Simulation summary

a-Hf0.74Ge0.26O2
functional: r2SCAN
remark: a learned potential made the glass
static dielectric constant: 16.3

a-In27.6Sn7.5Mg4.3O60.6
functional: r2SCAN
remark: a learned potential made the glass
static dielectric constant: 15.3

a-Zn0.75Sn0.25O1.25
functional: r2SCAN
remark: a learned potential made the glass
static dielectric constant: 13.0

amorphous B53Mg47 oxynitride with 32% N
functional: r2SCAN+rVV10
remark: a learned potential made the glass
mean bond length ⟨d⟩: 1.804 Å
ΔEf: -2.16 eV atom⁻¹

a-Ge7Se38Te55
functional: r2SCAN with HSE06's shift
remark: a learned potential made the glass
n at 1550 nm: 4.293

a-Zr0.66Si0.15Al0.1Ti0.09O1.95
functional: r2SCAN with HSE06's shift
remark: a learned potential made the glass
calculated optical gap E_opt from Tauc extrapolation: 4.79 eV
n at 633 nm: 2.042

amorphous Hf52Si27Sr11Zr10 oxide
functional: r2SCAN+rVV10
remark: a learned potential made the glass
volumetric mass density: 6.460 g/cm3
E-modulus: 99.6 GPa
mean cationic coordination number ⟨CN⟩: 5.71
mean bond length ⟨d⟩: 2.085 Å
ΔEf: -3.47 eV atom⁻¹

a-C0.58Si0.32H0.1 (ρ = 2.137 g/cm³)
functional: r2SCAN+rVV10
remark: a learned potential made the glass
E-modulus: 155 GPa
mean bond length ⟨d⟩: 1.807 Å
ΔEf: 0.367 eV atom⁻¹
calculated pressure: -3.0 GPa

a-Si0.55Al0.33B0.12O1.775
functional: r2SCAN with HSE06's shift
remark: a learned potential made the glass
calculated optical gap E_opt from Tauc extrapolation: 6.70 eV
n at 633 nm: 1.524

amorphous Ge44Ga20Se36
functional: r2SCAN with HSE06's shift
remark: a learned potential made the glass
n at 1550 nm: 4.036

B34Co39Fe27 metallic glass
functional: r2SCAN
remark: a learned potential made the glass
volumetric mass density: 7.544 g/cm3
average CN: 11.9
mean bond length ⟨d⟩: 2.354 Å
ΔEf: -0.0372 eV atom⁻¹

a-As23Ge39Se31Te7
functional: r2SCAN with HSE06's shift
remark: a learned potential made the glass
n at 1550 nm: 3.865

a-Sb23Te77
functional: r2SCAN+rVV10
remark: a learned potential made the glass
volumetric mass density: 5.894 g/cm3
E-modulus: 21.8 GPa
average CN: 2.57
mean bond length ⟨d⟩: 2.914 Å
ΔEf: 0.0431 eV atom⁻¹

amorphous Ta53Ti19Nb17Zr11 oxide
functional: r2SCAN with HSE06's shift
remark: a learned potential made the glass
calculated optical gap E_opt from Tauc extrapolation: 4.36 eV
n at 633 nm: 2.186

a-Si0.77B0.12Al0.11OxNy (N/(N+O) = 0.42)
functional: r2SCAN
remark: a learned potential made the glass
static dielectric constant: 6.28

a-As24Ge30Se31Te15
functional: r2SCAN with HSE06's shift
remark: a learned potential made the glass
n at 1550 nm: 3.648